First-principles data

LaZrTa5W3 (P4/nmm)
functional: r²SCAN
computed bandgap energy: 0.00 eV

SnCu₂O₃ (C2/m)
functional: r²SCAN
computed bandgap energy: 0.00 eV

scheelite-type CsTcO4 (I41/a)
functional: DD-r2SCANH with spin-orbit coupling
computed bandgap energy: 7.19 eV

SnLuKO₄ (Pnma)
functional: r2SCAN+rVV10
computed bandgap energy: 2.44 eV

Cd₄AgTe₅ (Imm2)
functional: GGA-PBE
computed bandgap energy: 0.00 eV

ZnThPN (P4/nmm)
functional: HSE
computed bandgap energy: 1.03 eV

KLaBe4N4 (P4/mcc)
functional: HSE
computed bandgap energy: 2.91 eV

Al₅CuMo₂H (Pmm2)
functional: r²SCAN
computed bandgap energy: 0.00 eV

CuAlSeS (Pmc21)
functional: HSE
computed bandgap energy: 2.30 eV

Sr₄LiB₃N₆ (Im3̄m)
functional: r²SCAN
computed bandgap energy: 2.59 eV

HfMgN₂ (R3̄m)
functional: r²SCAN
computed bandgap energy: 1.58 eV

KVO₃·H₂O (Pna2₁)
functional: HSE
computed bandgap energy: 4.72 eV